compound & space group & functional & bulk modulus B [GPa] \\
\hline
ScHfTaO6 & P-31c, No. 163 & SevenNet-0 (machine-learned potential) & 153 \\
HfTeSe4 & C2/m, No. 12 & DFT (LDA) & 46 \\